First-principles data

1. ZnTa2O6 [Pbcn], Zn on Ta's site, site 4c at 0 0.78 0.25, in the growth that favours it most: r2SCAN with HSE06 band edges (remark: further charges may be stable) formation energy (charge -1, Fermi level at VBM) 6.96 eV, formation energy (charge -2, Fermi level at VBM) 6.97 eV, formation energy (charge -3, Fermi level at VBM) 7.96 eV
2. V2O3(SeO3)2 [P21/c], V vacancy, site 4e at 0.39 0.13 0.63, in the growth that favours it most: r2SCAN+rVV10 with HSE06 band edges formation energy (charge -3, Fermi level at VBM) 12.73 eV, formation energy (charge -4, Fermi level at VBM) 16.08 eV, formation energy (charge -5, Fermi level at VBM) 18.65 eV